crystal	space group	system	functional	remark	formation energy from the elements [eV per atom]	measured
tetragonal TiAlN2	P4/nmm	-	DFT-r2SCAN	-	-1.69	-
tetragonal ZrHfCN	P4/mmm	-	PET-OMat-S (machine-learned potential)	-	-1.43	-
cubic Cs2GeH6	Fm-3m	-	DFT-PBEsol	-	-0.11	-
FeB-type TiSi	-	-	DFT (LDA)	doubtful: it includes the strain energy of another functional's geometry	-0.86	formation enthalpy -39.2 kcal/mol (orthorhombic)
trigonal YAlN2	P3m1	-	rSCAN	doubtful: it includes the strain energy of another functional's geometry	-1.42	-
tetragonal Li6BiSb	P4/mmm	superlattice with a 1 + 1 repeat	MACE-MPA-0 (machine-learned potential)	-	-0.59	-
tetragonal NiAgCu2	P4/mmm	-	DFT-r2SCAN	-	0.17	-
rhombohedral Zr2ScB6	R-3m	-	DFT (LDA)	-	-1.05	-
trigonal Hg2ZnS3	P3m1	-	SevenNet-0 (machine-learned potential)	-	-0.32	-
rhombohedral Ba3Al3Si2GeH3	R3	-	r2SCAN+D3(BJ)	doubtful: it includes the strain energy of another functional's geometry	-0.57	-
rhombohedral Li5Zn2	R-3m	-	PET-OMat-S (machine-learned potential)	-	-0.13	-
rhombohedral Ta2TiB6	R-3m	-	PET-OMAD-S (machine-learned potential)	-	-0.88	-
tetragonal ZrPd2Si2	I4/mmm	-	DFT-r2SCAN	doubtful: it includes the strain energy of another functional's geometry	-0.81	-
CaAl2C2	P-3m1	-	PET-OMat-S (machine-learned potential)	-	-0.27	-
cubic HfZr3Ni4Sn4	P-43m	-	DFT-PBEsol	-	-0.74	-
LuVSe4	I41/amd	-	DFT-PBE	-	-0.94	-
tetragonal Ti2NbCN2	I4/mmm	-	PET-MAD-S 1.6 (machine-learned potential)	-	-1.51	-
β-brass (CuZn)	-	-	DFT-PBEsol	-	-0.10	formation enthalpy -23 kJ/mol
trigonal AlTiCN	P3m1	-	optB86b-vdW	-	-0.90	-
trigonal Ti3CN2	P-3m1	-	r2SCAN+D3(BJ)	-	-1.73	-
rhombohedral LuHf2B6	R-3m	-	PET-OMAD-S (machine-learned potential)	-	-0.91	-
B2 AuZn	Pm-3m	-	DFT (LDA)	-	-0.24	formation enthalpy -46.1 kJ/mol (298 K)
MoTaC2	R3m	-	DFT-PBEsol	-	0.22	-
rhombohedral In2PAs	R-3m	-	MACE-MPA-0 (machine-learned potential)	-	-0.02	-